Calculated properties

PtPd2NiSi4 (space group Pm) by DFT (LDA) -> near-Fermi-level density of states (DOS, window half-width ≈ 0.2 eV) 0.292 states/eV per atom
Ti₂HfCN₂ (space group Imm2), +1% [100] uniaxial strain, lateral dimensions fixed by DFT (r2SCAN) -> near-Fermi-level density of states (DOS, window half-width ≈ 0.2 eV) 0.356 states/eV per atom
ZrRu3C (space group Pm-3m), at 4 GPa by DFT (r2SCAN) -> near-Fermi-level density of states (DOS, window half-width ≈ 0.2 eV) 0.281 states/eV per atom
HfTiNb₂N₄ (space group Pmm2), +0.75% (001) biaxial strain by DFT-PBEsol -> near-Fermi-level density of states (DOS, window half-width ≈ 0.2 eV) 0.428 states/eV per atom, strain energy 1.996 meV per atom, direction-averaged in-plane stress σip (positive for tension) 4.270 GPa
L12 trinickel aluminide by DFT-PBE -> near-Fermi-level density of states (DOS, window half-width ≈ 0.2 eV) 0.873 states/eV per atom, average Fermi velocity 2.405 10⁵ m/s, spin polarisation near the Fermi level -46.28 %, isotropic shear modulus μ (Hill approximation) 85.65 GPa, modulus of elasticity (Hill average) 221.8 GPa, elastic constant C11 241.9 GPa [experiment: shear modulus 77.8 GPa (L1_2), Young's modulus 203.1 GPa (polycrystal, 298 K), C11 230 GPa]
HfZrSe₃Te (space group P3m1), -0.5% (0001) biaxial strain by rev-vdW-DF2 -> near-Fermi-level density of states (DOS, window half-width ≈ 0.2 eV) 0.208 states/eV per atom
TiMoSe₂Te₂ (space group P6̄m2), -1.6% (0001) biaxial strain by PBE+D3(BJ) -> near-Fermi-level density of states (DOS, window half-width ≈ 0.2 eV) 0.629 states/eV per atom, strain energy 5.152 meV per atom, direction-averaged in-plane stress σip (positive for tension) -1.810 GPa
cubic lanthanum titanium trioxide by PW91 -> near-Fermi-level density of states (DOS, window half-width ≈ 0.2 eV) 0.423 states/eV per atom
orthorhombic copper germanium selenide (space group Imm2), (001) biaxial strain, ε∥ = -1.5%, ε⊥ = 0 by DFT-PBE -> near-Fermi-level density of states (DOS, window half-width ≈ 0.2 eV) 0.158 states/eV per atom, strain energy 4.453 meV per atom, direction-averaged in-plane stress σip (positive for tension) -2.115 GPa
orthorhombic PtSi (space group Pnma) by DFT-PBE -> near-Fermi-level density of states (DOS, window half-width ≈ 0.2 eV) 0.238 states/eV per atom
TaWCN (space group R3m) by WC -> near-Fermi-level density of states (DOS, window half-width ≈ 0.2 eV) 0.317 states/eV per atom, average Fermi velocity 6.738 10⁵ m/s
RbScRu₂O₆ (space group I4̄2m) by DFT (r2SCAN) -> near-Fermi-level density of states (DOS, window half-width ≈ 0.2 eV) 0.523 states/eV per atom